formula	space group	system	functional	result
CNNb$_2$	#166	(11-20) surface plane, 7.9 Å film	DFT (PBE)	average nearest-neighbor distance ⟨d$_{NN}$⟩ 2.111 Å; film thickness (nucleus to nucleus) 6.404 Å; shortest interatomic contact 2.078 Å
ordered Cd$_{0.5}$Hg$_{0.5}$Se$_{0.5}$Te$_{0.5}$	#156	(11-20) surface plane, 6.8 Å film	HSEsol	calculated minimum direct energy gap 2.015 eV